crystal; case; theory; remark; result
D022 Al3Ti(112) with one adsorbed Cl atom per cell; 110 Å² surface cell; LAK + Boltzmann transport; the same calculation in r2SCAN missed its lab check on pure metals; "diffuseness 1 - p of electron scattering (share of drift momentum lost, 0 if specular) 0.879; added resistivity times thickness per surface of a thick film (averaged over current directions) 22.21 μΩ cm nm; added resistivity times thickness per surface of a thick film (current along [11-1]) 26.19 μΩ cm nm; added resistivity times thickness per surface of a thick film (current along [1-10]) 18.23 μΩ cm nm; diffuse-scattering cross-section per defect 20.8 Å²; rise in resistivity times thickness over the clean surface's, scaled to one defect per nm² 5.25 μΩ cm nm"
L1_2-type Al3Zr(111) slab with one N atom adsorbed in each surface supercell; lateral cell area of 116 Å²; PBEsol + Boltzmann transport; "the same calculation in r2SCAN missed its lab check on pure metals; a wider cell would probably scatter more"; "diffuseness 1 - p of electron scattering (share of drift momentum lost, 0 if specular) 0.605; added resistivity times thickness per surface of a thick film 10.43 μΩ cm nm; diffuse-scattering cross-section per defect 10.6 Å²; rise in resistivity times thickness over the clean surface's, scaled to one defect per nm² 1.82 μΩ cm nm"
NiSi(001)-Si (MnP prototype), flat clean surface; termination whose next layer down is (Si) at a depth of 0.93 Å, minimal surface unit cell; LAK + Boltzmann transport; the same calculation in r2SCAN missed its lab check on pure metals; "diffuseness 1 - p of electron scattering (share of drift momentum lost, 0 if specular) 0.213; added resistivity times thickness per surface of a thick film (averaged over current directions) 3.82 μΩ cm nm; added resistivity times thickness per surface of a thick film (current along [010]) 5.91 μΩ cm nm; added resistivity times thickness per surface of a thick film (current along [100]) 1.71 μΩ cm nm; diffuseness 1 - p of electron scattering (share of drift momentum lost, 0 if specular) (before relaxation) 0.217; added resistivity times thickness per surface of a thick film (if it were fully diffuse) 17.95 μΩ cm nm"
clean RhSi(010) surface (MnP-type structure); lateral cell area of 142 Å²; LAK + Boltzmann transport; the same calculation in r2SCAN missed its lab check on pure metals; "diffuseness 1 - p of electron scattering (share of drift momentum lost, 0 if specular) 0.698; added resistivity times thickness per surface of a thick film (averaged over current directions) 141.46 μΩ cm nm; added resistivity times thickness per surface of a thick film (current along [100]) 232.38 μΩ cm nm; added resistivity times thickness per surface of a thick film (current along [001]) 50.42 μΩ cm nm; diffuseness 1 - p of electron scattering (share of drift momentum lost, 0 if specular) (before relaxation) 0.765; added resistivity times thickness per surface of a thick film (if it were fully diffuse) 202.76 μΩ cm nm"
CsCl-type IrAl(110) with 4.0 O atoms per nm², deposited at random and annealed; mean of 2 samples, 101 Å² surface cell; PBEsol + Boltzmann transport; "the same calculation in r2SCAN missed its lab check on pure metals; a wider cell would probably scatter more"; "diffuseness 1 - p of electron scattering (share of drift momentum lost, 0 if specular) 0.524; added resistivity times thickness per surface of a thick film (averaged over current directions) 21.41 μΩ cm nm; added resistivity times thickness per surface of a thick film (current along [001]) 16.87 μΩ cm nm; added resistivity times thickness per surface of a thick film (current along [1-10]) 25.77 μΩ cm nm"
Si-terminated C54 TiSi2(010) with one adsorbed O atom per cell; cut with its top layer 0.72 Å above the next (Ti) layer, 163 Å² surface cell, with a the shortest axis and c the longest; r2SCAN + Boltzmann transport; "this method missed its lab check on pure metals; the bare face reconstructs in this cell"; "diffuseness 1 - p of electron scattering (share of drift momentum lost, 0 if specular) 0.618; added resistivity times thickness per surface of a thick film (averaged over current directions) 11.96 μΩ cm nm; added resistivity times thickness per surface of a thick film (current along [100]) 9.96 μΩ cm nm; added resistivity times thickness per surface of a thick film (current along [001]) 14.03 μΩ cm nm; diffuse-scattering cross-section per defect 30.3 Å²; rise in resistivity times thickness over the clean surface's, scaled to one defect per nm² 5.87 μΩ cm nm"
Nb-terminated A15 Nb3Al(110) with a flat, clean surface; termination whose next layer down is (Al) at a depth of 0.92 Å, minimal surface unit cell; LAK + Boltzmann transport; the same calculation in r2SCAN missed its lab check on pure metals; "diffuseness 1 - p of electron scattering (share of drift momentum lost, 0 if specular) 0.575; added resistivity times thickness per surface of a thick film (averaged over current directions) 8.19 μΩ cm nm; added resistivity times thickness per surface of a thick film (current along [001]) 5.95 μΩ cm nm; added resistivity times thickness per surface of a thick film (current along [1-10]) 10.43 μΩ cm nm; diffuseness 1 - p of electron scattering (share of drift momentum lost, 0 if specular) (before relaxation) 0.577; added resistivity times thickness per surface of a thick film (if it were fully diffuse) 14.24 μΩ cm nm"
fcc Ir(111) roughened by a compact island of about half a monolayer of its own atoms; lateral cell area of 102 Å²; PBEsol + Boltzmann transport; the same calculation in r2SCAN missed its lab check; "diffuseness 1 - p of electron scattering (share of drift momentum lost, 0 if specular) 0.819; added resistivity times thickness per surface of a thick film 4.81 μΩ cm nm"
fcc Rh(100) roughened by a two-layer-high mound of about one monolayer of its own atoms; lateral cell area of 116 Å²; PBEsol + Boltzmann transport; the same calculation in r2SCAN missed its lab check; "diffuseness 1 - p of electron scattering (share of drift momentum lost, 0 if specular) 0.942; added resistivity times thickness per surface of a thick film 6.31 μΩ cm nm"
fluorine adsorption system on bcc molybdenum (111) with one adsorbed atom per cell; lateral cell area of 155 Å²; r2SCAN + Boltzmann transport; this method missed its lab check; "diffuseness 1 - p of electron scattering (share of drift momentum lost, 0 if specular) 0.959; added resistivity times thickness per surface of a thick film 11.07 μΩ cm nm; diffuse-scattering cross-section per defect 0.3 Å²; rise in resistivity times thickness over the clean surface's, scaled to one defect per nm² 0.04 μΩ cm nm"
aluminum adsorption system on bcc tungsten (100) with one adsorbed atom per cell; lateral cell area of 161 Å²; PBEsol + Boltzmann transport; "the same calculation in r2SCAN missed its lab check; the bare face reconstructs in this cell"; "diffuseness 1 - p of electron scattering (share of drift momentum lost, 0 if specular) 0.667; added resistivity times thickness per surface of a thick film 11.54 μΩ cm nm; diffuse-scattering cross-section per defect 30.2 Å²; rise in resistivity times thickness over the clean surface's, scaled to one defect per nm² 5.23 μΩ cm nm"
Al-terminated θ-CuAl2(110) with one surface Al vacancy per cell; cut with its top layer 1.35 Å above the next (Al) layer, termination variant 1, 163 Å² surface cell; r2SCAN + Boltzmann transport; this method missed its lab check on pure metals; "diffuseness 1 - p of electron scattering (share of drift momentum lost, 0 if specular) 0.613; added resistivity times thickness per surface of a thick film (averaged over current directions) 8.03 μΩ cm nm; added resistivity times thickness per surface of a thick film (current along [001]) 6.69 μΩ cm nm; added resistivity times thickness per surface of a thick film (current along [1-10]) 9.39 μΩ cm nm; diffuse-scattering cross-section per defect 37.0 Å²; rise in resistivity times thickness over the clean surface's, scaled to one defect per nm² 4.85 μΩ cm nm"